DFT results

We ran r²SCAN + one-dimensional multiphonon theory with HSE06 coupling on a nearest-neighbor H$_\text{i}$–Al$_\text{Hf}$ pair in baddeleyite-type hafnium oxide (net spin 1 μB at charge +1 and 0 μB at charge 0) (remark: the same atoms are lower as another defect; one charge would lose its carrier to a band; the host also self-traps holes; from an extrapolated curve; such values missed their lab check badly, and real capture can be far faster) and found that its hole capture cross-section σ$_{p}$ at room temperature via direct multiphonon emission, defect charge q = 0 before capture is 4.4e-19 cm².
We ran DD-r²SCAN + one-dimensional multiphonon theory with HSE06 coupling on Mg on Si's site in diamond cubic Si [Fd-3m] (net spin 2 μB at charge 0 and 1 μB at charge -1) (remark: the spin is unsure; the carrier changes its orbital on the way; from an extrapolated curve; other routes probably dominate; such values missed their lab check badly, and real capture can be far faster) and found that its hole capture cross-section σ$_{p}$ at room temperature via direct multiphonon emission, defect charge q = -1 before capture is 1.2e-17 cm².
When a nearest-neighbor Vac$_\text{Si}$–O$_\text{C}$ pair in 4H-silicon carbide (on the hexagonal site of C and the quasi-cubic site of Si, net spin 2 μB at charge 0 and 1 μB at charge -1) is calculated with DD-r²SCAN + one-dimensional multiphonon theory with HSE06 coupling (remark: from an extrapolated curve; other routes probably dominate; such values missed their lab check badly, and real capture can be far faster), the direct nonradiative multiphonon electron capture cross section at room temperature, initial charge state 0 is 4.1e-21 cm².
We ran HSE06 + one-dimensional multiphonon theory on Re on Si's site in beta-Si3N4 [P63/m] (net spin 0 μB at charge -3 and 1 μB at charge -4) (remark: one charge is never the lowest (negative U); an unsure charge correction; the repulsion is overstated; such values missed their lab check badly, and real capture can be far faster) and found that its direct nonradiative multiphonon electron capture cross section at room temperature, initial charge state -3 is 1.3e-23 cm², its direct nonradiative multiphonon electron capture cross section at T = 450 K, initial charge state -3 is 2e-22 cm², its nonradiative electron capture coefficient at room temperature, direct multiphonon emission, for a center initially in charge state -3 is 1.8e-16 cm³/s and its thermal activation energy of σ$_{n}$ near 300 K, electron capture at q = -3 is 0.19 eV.